According to one-shot HSE06 on r2SCAN+rVV10 orbitals and geometries, a Wulff-shaped particle of tetragonal (P42/nmc) HfO2 (with water at a chemical potential of -1.5 eV from a free molecule's energy at 0 K, from bulk and surface energies alone) (remark: the same calculation in r2SCAN+rVV10 missed its lab check; rough under about 2 nm) has an equivalent sphere diameter below which it is more stable than the monoclinic (P21/c) phase (at that phase's density) of 0.92 nm.